Computed values

La4Ir2Ge (space group I-42d)
functional: DFT-r2SCAN
Ge quadrupolar coupling constant CQ (absolute value): 19.5 MHz
Ge NQR frequency ν_NQR (highest line): 3.24 MHz